First-principles data

formula; system; method; remark; result
amorphous WO3 with 4.1 OH per nm² (a model of tungsten's native oxide); reaction Ru(chd)(CO)3 → Ru(chd)(CO)2* + CO (Ru(chd)(CO)3 = tricarbonyl(1,3-cyclohexadiene)ruthenium), 1.46 nm² cell; optB88-vdW//r²SCAN+rVV10; "r2SCAN+rVV10 missed its lab check on barriers; a lower path may exist; one patch of a glass that a learned potential made"; "barrier height measured from the adsorbed state 1.61 eV; ΔE‡ relative to the separated reactants 0.71 eV"
1 ML H(fcc)/Ru(0001); "reaction Hf(NEtMe)4 → C12H31HfN4* + H* (by C-H scission; Hf(NEtMe)4 = tetrakis(ethylmethylamido)hafnium), 1.01 nm² supercell"; optB88-vdW//r²SCAN+rVV10; "r2SCAN+rVV10 missed its lab check on barriers; crowded by its periodic images"; "barrier height measured from the adsorbed state 1.21 eV; ΔE‡ relative to the separated reactants -0.21 eV"
a-HfO₂ with a surface OH coverage of 6.7 per nm²; "reaction C5H10F3OSi* + H* → C5H11F3OSi at a full inhibitor layer of (dimethylamino)dimethyl(3,3,3-trifluoropropyl)silane (bound by SiMe2(C2H4CF3)(NMe2) + H* → SiC5H10F3* + C2H7N; 1.7 per nm²), 1.19 nm² supercell"; r²SCAN+rVV10; "this method missed its lab check on layers' densities and losses; one patch of a glass that a learned potential made"; "activation barrier 0.81 eV; reaction energy to the adsorbed products 0.76 eV; reaction energy after desorption of the gaseous product 2.44 eV; byproduct desorption energy, E_des 1.68 eV"
disordered RuO₂ layer on Ru(0001), with 3.8 OH per nm² (a model of ruthenium's native oxide); "reaction C4H12NOSi* + H2 → C4H13NOSi + H* at a full inhibitor layer of bis(dimethylamino)dimethylsilane (bound by SiMe2(NMe2)2 + H* → SiC4H12N* + C2H7N; 1.9 per nm²), 1.57 nm² supercell"; optB88-vdW//r²SCAN+rVV10; "r2SCAN+rVV10 missed its lab check on layers' densities and losses; its electronic state is in doubt; one patch of a glass that a learned potential made; the reference surface relaxed to a lower form; the surface rearranged as it relaxed"; "barrier height measured from the adsorbed state 0.29 eV; ΔE‡ relative to the separated reactants 0.21 eV; adsorbed-product state energy with respect to the isolated reactants -0.51 eV; energy of the separated products relative to the separated reactants 1.12 eV; byproduct desorption energy, E_des 1.64 eV"
a-SiO₂ with a surface OH coverage of 4.1 per nm²; reaction O-H* + Ni(dmap)2 → O-Ni(dmap)* + Hdmap (Ni(dmap)2 = bis(1-dimethylamino-2-propoxo)nickel), 1.45 nm² supercell; ωB97M-V//r²SCAN+rVV10; "r2SCAN+rVV10 missed its lab check on barriers; a spin crossing wasn't calculated; a structure isn't fully relaxed; an unconfirmed saddle; its electronic state is in doubt; one patch of a glass that a learned potential made; the path was followed in a higher electronic state; the slab has a lower form"; "barrier height measured from the adsorbed state 0.33 eV; ΔE‡ relative to the separated reactants -1.63 eV"
wurtzite CoO(0001) with 5.7 bridging OH per nm² (a model of cobalt's native oxide); "reaction O-[C6H11]* + MoCl5 → O-MoCl4* + [C6H11]Cl* at a full inhibitor layer of 3-hexyne (bound by hexyne + H* → C6H11*; 2.8 per nm²), 1.40 nm² cell"; optB88-vdW//r²SCAN+rVV10; "not checked against measurements; a higher saddle may lie on the way; an unconfirmed saddle; other bonds change too; the adsorbed precursor is ionized, so this holds only at about one per cell; this method nearly closes the oxide's gap"; barrier height measured from the adsorbed state 2.67 eV
clean W(110) surface; "reaction Mo(PhEt)2 → C16H19Mo* + H* (by C-H scission; Mo(PhEt)2 = bis(ethylbenzene)molybdenum) at a full inhibitor layer of butanethiol (bound by BuSH → C4H9S* + ½ H2; 6.1 per nm²), less one molecule per cell,, 1.48 nm² supercell"; rev-vdW-DF2//r²SCAN+rVV10; "not checked against measurements; an unconfirmed saddle; the reference layer relaxed to a lower form"; barrier height measured from the adsorbed state 1.81 eV
TiN(111) fully covered by NH groups sitting where the next N atoms would be; reaction N-H* + HfCp(NMe2)3 → N-Hf(C5H5)(NMe2)2* + HNMe2 (HfCp(NMe2)3 = (cyclopentadienyl)tris(dimethylamido)hafnium), 0.93 nm² supercell; RPBE//r²SCAN+rVV10; "r2SCAN+rVV10 missed its lab check on barriers; a higher saddle may lie on the way; crowded by its periodic images; the saddle covers only part of the step"; "barrier height measured from the adsorbed state 2.86 eV; ΔE‡ relative to the separated reactants 3.55 eV"
clean Co(0001) surface; "reaction MoCl5 → MoCl4* + Cl* at a full inhibitor layer of butanethiol (bound by BuSH → C4H9S* + ½ H2; 6.1 per nm²), 1.47 nm² supercell"; r²SCAN+rVV10; "not checked against measurements; a surface atom is drawn up, over an unknown barrier; from a constrained structure, not a true saddle; the adsorbed precursor is ionized, so this holds only at about one per cell"; barrier height measured from the adsorbed state 2.53 eV
hydroxylated monoclinic ZrO2(-111), with 4.5 bridging OH per nm², carrying the product of O-H* + Ru(dmpd)2 → O-Ru(dmpd)* + Hdmpd; reaction Ru(dmpd)* + H2 → RuH* + Hdmpd, 1.33 nm² supercell; optB88-vdW//r²SCAN+rVV10; "not checked against measurements; includes a rearrangement of the surface; the precursor's own reaction is doubtful"; barrier height measured from the adsorbed state 0.83 eV
OH-terminated a-MoO₃ (4.1 OH/nm²) as a model for molybdenum native oxide; reaction O-H* + Ru(PhEt)(Et-chd) → O-Ru(PhEt)(Et-chd·H)* (Ru(PhEt)(Et-chd) = (1-ethyl-1,4-cyclohexadiene)(ethylbenzene)ruthenium), 1.46 nm² supercell; HSE06-D3(BJ)//r²SCAN+rVV10; "r2SCAN+rVV10 missed its lab check on barriers; a lower path may exist; from a constrained structure, not a true saddle; one patch of a glass that a learned potential made"; "barrier height measured from the adsorbed state 2.26 eV; ΔE‡ relative to the separated reactants 0.06 eV"
Si(110) at 1 ML H coverage (one H on every top-layer Si); reaction MoCl5 → MoCl5* (in which the surface's Si-Si bond parts), 1.25 nm² supercell; optB88-vdW//r²SCAN+rVV10; r2SCAN+rVV10 missed its lab check on barriers; "barrier height measured from the adsorbed state 0.68 eV; ΔE‡ relative to the separated reactants 0.04 eV"